* RhCdAuZn3 [I4/mmm]: HSE06 hybrid DFT electronic DOS in a window of about ±0.4 eV centered on the Fermi energy 0.221 states/eV per atom, alloy formation enthalpy from the P4/mmm parent compounds RhAu2Zn3 and RhCd2Zn3 -23.63 meV per atom
* ordered Cs0.5Na0.5MgP [P4mm]: LDA+SOC computed minimum direct energy gap 1.205 eV